Computed values

Sr3Pt4Ge2 (space group C2/m) was studied in DFT-r2SCAN, where its density of states N(E) averaged over approximately EF ± 0.2 eV equals 0.393 states/eV per atom.
Within vdW-DF, monoclinic CuIr (space group C2/m) is found to have a density of states N(E) averaged over approximately EF ± 0.2 eV of 1.073 states/eV per atom.
Within DFT-HSE06, the (100) surface of LaTi2Ga4 (space group I4/mmm) (13.7 Å film) is found to have a density of states N(E) averaged over approximately EF ± 0.2 eV of 0.728 states/eV per atom.
Within BLYP, the (10-10) surface of Ca2MgRh3 (space group P63/mmc) (9.5 Å film) is found to have a density of states N(E) averaged over approximately EF ± 0.2 eV of 0.753 states/eV per atom.
Within r2SCAN+rVV10, the rhombohedral BaNi2Si(11-20) surface (space group R-3m) (12.0 Å slab) is found to have a density of states N(E) averaged over approximately EF ± 0.2 eV of 0.612 states/eV per atom.
the tetragonal Ag3Zr2(1 1 0) surface (space group I4/mmm) (9.5 Å slab) was studied in DFT (LDA), where its density of states N(E) averaged over approximately EF ± 0.2 eV equals 0.798 states/eV per atom.
the tetragonal Mg2SrZn2(1 0 0) surface (space group I4/mmm) (13.3 Å slab) was studied in optB88-vdW, where its density of states N(E) averaged over approximately EF ± 0.2 eV equals 0.618 states/eV per atom.
the tetragonal Al2FeMn(1 0 0) surface (space group I-4m2) (5.4 Å slab) was studied in DFT-PBEsol, where its density of states N(E) averaged over approximately EF ± 0.2 eV equals 0.676 states/eV per atom, its spin polarization near EF equals -21.52 % and its highest spin magnetic moment among all atomic sites equals 3.386 μ_B.
Within DFT-PBEsol, tetragonal AlNi7 (space group I4/mmm) is found to have a density of states N(E) averaged over approximately EF ± 0.2 eV of 1.277 states/eV per atom, a spin polarization near EF of -68.68 %, a Hill shear modulus of 100.6 GPa, a Young's modulus E in the Hill approximation of 261.4 GPa, a C11 of 294.4 GPa and a C12 of 175.1 GPa.
tetragonal Si2TaZr2 (space group P4/mbm) was studied in r2SCAN+SOC, where its density of states N(E) averaged over approximately EF ± 0.2 eV equals 0.392 states/eV per atom.
rhombohedral AgCo2Cu (space group R3m) was studied in DFT-HSE06, where its density of states N(E) averaged over approximately EF ± 0.2 eV equals 0.283 states/eV per atom, its spin polarization near EF equals -24.64 % and its highest spin magnetic moment among all atomic sites equals 2.170 μ_B.
Within DFT-HSE06, the tetragonal iron disilicide(1 1 0) surface (space group P4/mmm) (11.4 Å slab) is found to have a density of states N(E) averaged over approximately EF ± 0.2 eV of 0.211 states/eV per atom.
Within DFT-r2SCAN, the triclinic In2LaPd8(0 1 0) surface (space group P-1) (18.5 Å slab) is found to have a density of states N(E) averaged over approximately EF ± 0.2 eV of 0.385 states/eV per atom.
tetragonal LaNPRh (space group P4/nmm) was studied in DFT-r2SCAN, where its density of states N(E) averaged over approximately EF ± 0.2 eV equals 0.408 states/eV per atom.
Within DFT-r2SCAN, the tetragonal Ga3Ir2Pd(1 0 1) surface (space group P4/mmm) (11.2 Å slab) is found to have a density of states N(E) averaged over approximately EF ± 0.2 eV of 0.332 states/eV per atom.
Within DFT-r2SCAN, the tetragonal AuCu(1 0 0) surface (space group I4_1/amd) (11.3 Å slab) (remark: doubtful) is found to have a density of states N(E) averaged over approximately EF ± 0.2 eV of 0.327 states/eV per atom.
Within BEEF-vdW, a slab model of the (10-10) surface of chromium monogermanide (≈12-Å-thick layer) is found to have a density of states N(E) averaged over approximately EF ± 0.2 eV of 0.964 states/eV per atom.
Within DFT-r2SCAN, the monoclinic Si4Ti3Zr2(0 1 0) surface (space group P2_1/c) (6.8 Å slab) is found to have a density of states N(E) averaged over approximately EF ± 0.2 eV of 0.807 states/eV per atom.
the tetragonal MoPd3(1 0 0) surface (space group I4/mmm) (3.8 Å slab) was studied in DFT (LDA), where its density of states N(E) averaged over approximately EF ± 0.2 eV equals 1.280 states/eV per atom.
the tetragonal Al5CuIrNi3(1 1 0) surface (space group P4mm) (8.2 Å slab) was studied in HISS, where its density of states N(E) averaged over approximately EF ± 0.2 eV equals 0.323 states/eV per atom.
Within DFT-r2SCAN, AuIn6Bi2 (space group P2/m) is found to have a density of states N(E) averaged over approximately EF ± 0.2 eV of 0.407 states/eV per atom.
the hexagonal AlCaMg(10-10) surface (space group P-62m) (20.3 Å slab) was studied in HSE03 (remark: doubtful), where its density of states N(E) averaged over approximately EF ± 0.2 eV equals 0.532 states/eV per atom.
Within DFT-PBEsol, the rhombohedral Co2Ni5Pd(11-20) surface (space group R3m) (5.0 Å slab) is found to have a density of states N(E) averaged over approximately EF ± 0.2 eV of 1.653 states/eV per atom, a spin polarization near EF of -78.56 % and a highest spin magnetic moment among all atomic sites of 1.964 μ_B.
Within DFT (LDA), the hexagonal Ga3GePd2Y3(10-10) surface (space group P-62m) (6.4 Å slab) is found to have a density of states N(E) averaged over approximately EF ± 0.2 eV of 0.658 states/eV per atom.
the tetragonal AsPU(1 0 0) surface (space group P4/nmm) (9.5 Å slab) was studied in MVS, where its density of states N(E) averaged over approximately EF ± 0.2 eV equals 0.418 states/eV per atom, its spin polarization near EF equals 60.20 % and its highest spin magnetic moment among all atomic sites equals 2.364 μ_B.
Within vdW-DF3-opt1, the tetragonal AsCaFRu(1 0 0) surface (space group P4/nmm) (8.1 Å slab) is found to have a density of states N(E) averaged over approximately EF ± 0.2 eV of 0.378 states/eV per atom.
Within r2SCAN+rVV10, the WC-type tantalum(III) nitride(11-20) surface (4.4 Å slab) is found to have a density of states N(E) averaged over approximately EF ± 0.2 eV of 1.028 states/eV per atom.
the hexagonal Ca2Ge3Pd6(10-10) surface (space group P-62m) (6.3 Å slab) was studied in WC, where its density of states N(E) averaged over approximately EF ± 0.2 eV equals 0.465 states/eV per atom.
the orthorhombic Co2Mo(0 0 1) surface (space group Cmcm) (4.1 Å slab) was studied in PBEsol+SOC, where its density of states N(E) averaged over approximately EF ± 0.2 eV equals 1.276 states/eV per atom, its highest spin magnetic moment among all atomic sites equals 0.851 μ_B and its maximum absolute site-resolved orbital moment m_orb equals 0.047 μ_B.
Within DFT-PBEsol, the rhombohedral AgBPdPt(11-20) surface (space group R3m) (6.1 Å slab) (remark: doubtful) is found to have a density of states N(E) averaged over approximately EF ± 0.2 eV of 0.286 states/eV per atom.
the hexagonal CoGeNi(10-10) surface (space group P-62m) (17.1 Å slab) was studied in DFT-PBEsol (remark: doubtful), where its density of states N(E) averaged over approximately EF ± 0.2 eV equals 1.030 states/eV per atom, its spin polarization near EF equals -20.85 % and its highest spin magnetic moment among all atomic sites equals 1.217 μ_B.
hexagonal AlCaCu2 (space group P6_3/mmc) was studied in DFT-r2SCAN, where its density of states N(E) averaged over approximately EF ± 0.2 eV equals 0.403 states/eV per atom.